{"formula": "GaAl5As3Sb3", "sg": "P3m1", "case": "P substituting for As (next to 1 Al and 3 Ga), 1 in 12", "xc": "r2SCAN meta-GGA", "lattice constant a [Å]": 4.187, "lattice constant c [Å]": 20.54, "mean distance from the doped site to its 4 nearest neighbours [Å]": 2.457, "change in volume per atom [%]": -0.434}